Simulation summary

## LaPdAs [Cmcm]
PBEsol results
average volume per atom: 22 Å3/atom

## GaAl3P2As2 [Amm2, #38]
r²SCAN results
average volume per atom: 22 Å3/atom

## tantalum niobium selenide Ta2NbSe3 [R32, #155]
PBEsol results
average volume per atom: 17 Å3/atom

## intermetallic ScZrIn [I4mm, #107]
PBEsol results
average volume per atom: 22 Å3/atom

## zirconium selenide ZrSe [P63/mmc, #194]
PET-MAD-S 1.6 (machine-learned potential) results
average volume per atom: 20 Å3/atom

## intermetallic HfNbIn [I4mm, #107]
PBEsol results
average volume per atom: 20 Å3/atom

## W3ZrS6Te2 [Imm2, #44]
r2SCAN+D3(BJ) results
average volume per atom: 21 Å3/atom

## NiAs-type scandium monotelluride [P63/mmc, #194]
MACE-MPA-0 (machine-learned potential) results
average volume per atom: 26 Å3/atom